Simulation summary

When Cu on N's site in ZrN in Fm-3m is calculated with RPBE on r²SCAN geometries (remark: not checked against measurements), the solution energy of Cu relative to bulk Cu and N2 is 5.07 eV.
When one CH4 molecule in hydrogenated amorphous silicon carbide (SiC:H) with 42% H (modelled as Si40C44H60) (at one cell's lowest site, centred 2.35 Å from the nearest atom of the undisturbed glass, closest contact H to H 1.90 Å) is calculated with r²SCAN on r²SCAN+rVV10 geometries (remark: not checked against measurements; the glass is a bond-switching model), the binding energy of the dissolved species in the host (free gas as zero, negative if bound) is 0.15 eV.
When a single interstitial In atom in a-Al2O3 (charge +3, Fermi level at mid-gap, mean over cells' lowest sites) is calculated with PBEsol on r²SCAN geometries (remark: not checked against measurements; a learned potential made the glass), the formation energy in the In-rich limit (bulk In reference) is 2.09 eV and the solution energy relative to a free In atom is -0.64 eV.
We ran r²SCAN+rVV10 on rescaled r²SCAN geometries on C at a vacancy trap site in tungsten (W) in Im-3m, #229 (C next to 5 W, including the vacancy's formation, C taken from diamond) (remark: not checked against measurements) and found that its dissolution energy neglecting zero-point vibrations is 3.59 eV.
We ran optB86b-vdW on r²SCAN geometries on the point defect Ti_Rh in rhodium (Rh) in Fm-3m, #225 (remark: not checked against measurements) and found that its Ti defect formation energy (reference: elemental bulk Ti) is -2.45 eV.
When the point defect Na_Al in nickel monoaluminide (NiAl) in Pm-3m, #221 (rich limits set by the pure elements or spontaneous vacancies, ignoring other compounds) is calculated with optB86b-vdW on r²SCAN geometries (remark: not checked against measurements), the heat of solution of bulk sodium at the Ni-rich limit is 1.50 eV and the heat of solution of bulk sodium at the Al-rich limit is 2.56 eV.
When one NH3 molecule in hydrogenated amorphous silicon nitride (SiN:H) with 20% H (modelled as Si44N62H26) (at one cell's lowest site, centred 0.93 Å from the nearest atom of the undisturbed glass, closest contact N to H 1.89 Å) is calculated with PBE0-D3(BJ) on r²SCAN+rVV10 geometries (remark: not checked against measurements; the glass is a bond-switching model; for the intact gas, which may also react with the glass; counted from a lower form of the glass), the binding energy of the dissolved species in the host (free gas as zero, negative if bound) is -0.63 eV.
When the point defect Co_i in dimolybdenum nitride (Mo2N) in I4_1/amd, #141 is calculated with r²SCAN (remark: not checked against measurements; the host's order may not be its lowest; the perfect host can distort, which makes this less sure; a lower, rearranged form of the interstitial may be missing), the Co defect formation energy (reference: elemental bulk Co) is 2.79 eV.
We ran r²SCAN on the point defect Pt_Si in molybdenum disilicide (MoSi2) in I4/mmm, #139 (remark: not checked against measurements; may not be converged with the cell's size) and found that its solution energy of Pt relative to bulk Pt and bulk Si is 2.35 eV.
We ran PBEsol on r²SCAN geometries on Co on Ti's site in TiN in Fm-3m (rich limits set by the pure elements or spontaneous vacancies, ignoring other compounds) (remark: not checked against measurements) and found that its heat of solution of bulk cobalt at the Ti-rich limit is 3.32 eV and its heat of solution of bulk cobalt at the N-rich limit is 0.79 eV.
We ran PBEsol on r²SCAN geometries on the point defect Co_i in molybdenum mononitride (MoN) in Pnma, #62 (remark: not checked against measurements; the perfect host can distort, which makes this less sure) and found that its Co defect formation energy (reference: elemental bulk Co) is 3.42 eV.
We ran r²SCAN+rVV10 on r²SCAN geometries on an extra Ru atom in hydrogenated amorphous silicon carbide (SiC:H) with 42% H (charge -1, Fermi level at mid-gap, mean over cells' lowest sites) (remark: not checked against measurements; the glass is a bond-switching model) and found that its formation energy in the Ru-rich limit (bulk Ru reference) is 1.63 eV and its solution energy relative to a free Ru atom is -5.04 eV.
We ran PBEsol on r²SCAN geometries on the point defect Au_Si in tungsten disilicide (WSi2) in I4/mmm, #139 (remark: not checked against measurements; may not be converged with the cell's size) and found that its solution energy of Au relative to bulk Au and bulk Si is 2.55 eV.
When the point defect Si_Ta in tantalum nitride (TaN) in P-6m2, #187 (rich limits set by the pure elements or spontaneous vacancies, ignoring other compounds) is calculated with optB86b-vdW on r²SCAN geometries (remark: not checked against measurements), the heat of solution of bulk silicon at the Ta-rich limit is 3.94 eV and the heat of solution of bulk silicon at the N-rich limit is 1.27 eV.
When one triplet O2 molecule in organosilica glass (SiCOH) with Si:CH3 = 3:1 (model composition Si30C10O55H30) (at one cell's lowest site, centred 2.93 Å from the nearest atom of the undisturbed glass, closest contact O to H 2.85 Å) is calculated with PBE0-D3(BJ) on r²SCAN+rVV10 geometries (remark: not checked against measurements; the glass is a bond-switching model; the search can miss sites where the gas takes an electron or reacts), the binding energy of the dissolved species in the host (free gas as zero, negative if bound) is -0.19 eV.
We ran HSE06 on r²SCAN geometries on an interstitial Rb atom in fluorinated silicate glass (SiOF) containing 7% F (charge +1, Fermi level at mid-gap, mean over cells' lowest sites) (remark: not checked against measurements; the glass is a bond-switching model) and found that its solution energy relative to a free Rb atom is -3.47 eV.
We ran r²SCAN on an extra Ti atom in amorphous NbN (relaxed from the largest voids, mean over sites) (remark: not checked against measurements; a learned potential made the glass; the glass settled further at some sites) and found that its formation energy in the Ti-rich limit (bulk Ti reference) is -1.43 eV.
We ran RPBE on rescaled r²SCAN geometries on the point defect Cl_i in ruthenium aluminide (RuAl) in Pm-3m, #221 (most stable site, Cl next to 2 Al and 4 Ru, Cl taken from Cl2 gas) (remark: not checked against measurements) and found that its dissolution energy neglecting zero-point vibrations is 4.94 eV and its zero-point-corrected dissolution energy (zero-point term from r²SCAN) is 5.00 eV.
When a single interstitial Be atom in a-WN (relaxed from the largest voids, mean over sites) is calculated with PBEsol on r²SCAN geometries (remark: not checked against measurements; a learned potential made the glass; the glass settled further at some sites), the formation energy in the Be-rich limit (bulk Be reference) is -0.92 eV.
We ran RPBE on rescaled r²SCAN geometries on F at a vacancy trap on the Mo sublattice of trimolybdenum silicide (Mo3Si) in Pm-3n, #223 (F next to 3 Mo and 3 Si, including the vacancy's formation, F taken from HF with release of H2, removed Mo referred to the pure element) (remark: not checked against measurements) and found that its dissolution energy neglecting zero-point vibrations is 3.92 eV and its zero-point-corrected dissolution energy (zero-point term from r²SCAN) is 3.86 eV.
We ran PBEsol on r²SCAN geometries on Ti on Co's site in CoSi2 in Fm-3m (rich limits set by the pure elements or spontaneous vacancies, ignoring other compounds) (remark: not checked against measurements) and found that its heat of solution of bulk titanium at the Co-rich limit is 2.38 eV and its heat of solution of bulk titanium at the Si-rich limit is 0.65 eV.
When an extra Ru atom in hydrogenated amorphous silicon carbonitride (SiCN:H) with 21% H (charge +1, Fermi level at mid-gap, mean over cells' lowest sites) is calculated with PBEsol on r²SCAN geometries (remark: not checked against measurements; the glass is a bond-switching model; the guest binds to a flaw of the glass in some cells; the glass settled further in some cells; this method may prefer other sites), the formation energy in the Ru-rich limit (bulk Ru reference) is 1.77 eV and the solution energy relative to a free Ru atom is -6.00 eV.
When the point defect Fe_Ti in titanium disilicide (TiSi2) in Fddd, #70 is calculated with optB86b-vdW on r²SCAN geometries (remark: not checked against measurements), the solution energy of Fe relative to bulk Fe and bulk Ti is 1.47 eV.
When a single interstitial Li atom in a-Zn2SiO4 (charge +1, Fermi level at mid-gap, mean over cells' lowest sites) is calculated with r²SCAN+rVV10 on r²SCAN geometries (remark: not checked against measurements; a learned potential made the glass), the formation energy in the Li-rich limit (bulk Li reference) is -2.93 eV and the solution energy relative to a free Li atom is -4.55 eV.